DFT results

| Compound | Space group | Case | Theory | Remark | Surface energy [J/m²] | expt. |
|---|---|---|---|---|---|---|
| Pt2SiGe | Pmc21 | (010) surface, 18.3 Å film | DFT-PBE | - | 1.59 | - |
| Ge2N2O | Cmc21 | (010) surface, 11.6 Å film | MACE-MPA-0+D3(BJ) (machine-learned potential) | - | 1.68 | - |
| GaAlSb2 | P3m1 | (11-20) surface, 6.5 Å slab | DFT-PBE | doubtful: it includes the strain energy of another functional's geometry | 0.45 | - |
| thorium orthogermanate (ThGeO4) | I41/a | (001) surface, 5.7 Å slab | DFT-PBEsol | - | 1.01 | - |
| PtCoOSe | R3m | (11-20) surface, 9.4 Å slab | DFT-PBE | - | 0.44 | - |
| L12-ordered Fe3Pt | - | (111) surface, 8.5 Å slab | DFT-PBEsol | - | 2.25 | - |
| stannous sulfide (SnS) | Pnma | (110) surface, 5.6 Å slab | DFT (LDA) | doubtful: it includes the strain energy of another functional's geometry | 0.57 | - |
| PdNiSi2 | Pmn21 | (100) surface, 8.5 Å slab | DFT-r2SCAN | - | 1.66 | - |
| RuIr | P-6m2 | (11-20) surface, 9.5 Å slab | PET-OMat-S (machine-learned potential) | - | 3.11 | - |
| L12 ZrIr3 | Pm-3m | (111) surface, 11.5 Å slab | DFT-PBE | - | 2.37 | - |
| AgAl | R-3m | (10-11) surface, 5.1 Å slab | EAM (force field) | - | 1.05 | - |
| LuNbO4 | I41/amd | (110) surface, 10.1 Å film | DFT-r2SCAN | doubtful: it includes the strain energy of another functional's geometry | 0.91 | - |
| FeB-type hafnium monosilicide | - | (100) surface, 17.1 Å slab | rVV10 | doubtful: it includes the strain energy of another functional's geometry | 2.63 | - |
| GaAlN2 | P3m1 | (11-20) surface, 7.9 Å slab | RPBE | doubtful: it includes the strain energy of another functional's geometry | 1.85 | - |
| bcc elemental iron | Im-3m | (001) surface, 12.9 Å slab | DFT-PBE | doubtful: it includes the strain energy of another functional's geometry | 2.52 | Fe (Im-3m): mean surface energy = 2 J/m² |
| TiTa2Nb2N5 | C2/m | (100) surface, 10.4 Å slab | DFT-PBEsol | - | 1.97 | - |
| YZnPO | R-3m | (11-20) surface, 9.6 Å slab | DFT-PBE | doubtful: it includes the strain energy of another functional's geometry | 1.02 | - |
| ZnFeTe2 | P-3m1 | (11-20) surface, 4.2 Å slab | PET-OMat-S (machine-learned potential) | - | -0.01 | - |
| LuThAl6 | P-6m2 | (11-20) surface, 12.6 Å film | r2SCAN+D3(BJ)-ATM | - | 1.56 | - |
| Na4OBr2 | I4/mmm | (001) surface, 7.3 Å slab | DFT-PBE | doubtful: it includes the strain energy of another functional's geometry | 0.12 | - |
| fcc gold | - | (001) surface, 8.3 Å slab | DFT-PBE | - | 0.90 | Au (fcc, Fm-3m): mean surface energy = 1.4 J/m² |
| hcp Co | P63/mmc | (0001) surface, 6.0 Å film | DFT-PBE | - | 2.20 | Co (β (HCP), P63/mmc): mean surface energy = 2.1 J/m² |
| TiNbC2 | P4/mmm | (110) surface, 6.6 Å film | PET-OMAD-S (machine-learned potential) | - | 1.77 | - |
| MgZn3O4 | Amm2 | (010) surface, 4.0 Å slab | SevenNet-0 (machine-learned potential) | - | 2.41 | - |